compound	space group	functional	Eliashberg coupling constant λ	partial λ of the lowest three phonon branches relative to λ_tot [%]	Tc [K]	Tc (anisotropic) [K]	Tc^McMillan [K]	critical temperature Tc estimated with the Allen–Dynes equation [K]
Zr5AlSn3	P63/mcm	PBEsol + spin-orbit coupling	0.43	15	0.43	0.48	0.49	0.50